Simulation summary

hexagonal WMoS₄ [P6̄m2], biaxially strained by +0.5% in the (0001) plane by GFN1-xTB (tight binding) (remark: doubtful: it relaxed to a cell whose proportions differ from the given one's by over 8%) => CBM effective mass 0.83 m0
orthorhombic YScInN₃ [Cmmm] by SevenNet-0+D3(BJ) (machine-learned potential) => average volume per atom 13 Å3/atom
monoclinic Pb₄S₂SeTe [Pm] by revTPSS (remark: doubtful) => directional harmonic mean hole mass ⟨1/m_h*⟩⁻¹ 0.388 m0
tetragonal YCd₄SbO₄ [P4/mmm] by hybrid DFT (HSE06) => theoretical energy band gap 0.6 eV
tetragonal Ga₂NAs [P4̄m2], [100], [001] shear strain component = +3.38% by revPBE => minimum optical phonon frequency ω_min at the Γ point (imaginary modes negative) 92.81 cm-1
trigonal LiNiO₆Cl [P312] by DFT-PBE (remark: without LO-TO splitting) => top zone-centre optical mode 701 cm-1
orthorhombic K₂NaGaAs₂ [Ibam] by DFT-PBEsol (remark: doubtful) => directional harmonic mean hole mass ⟨1/m_h*⟩⁻¹ 0.350 m0
rhombohedral MoSTe [R3m], biaxially strained by +2.4% in the (0001) plane by PBE+D3(BJ) => average volume per atom 21 Å3/atom